Calculations on a surface O atom (bonded to Al, and to W of the adsorbate; 0.7 Å above the adsorbate-free surface's top heavy atom) beside the adsorbed product of the step O-H* + WCl5 → O-WCl4* + HCl on hydroxylated α-Al2O3(0001), with 15.3 bridging OH per nm² (coverage 0.73 per nm²) with r2SCAN+rVV10 (remark: the product may have lower forms) yield a bond length O-Al of 2.11 Å and a bond length O-W (to the adsorbate) of 1.72 Å.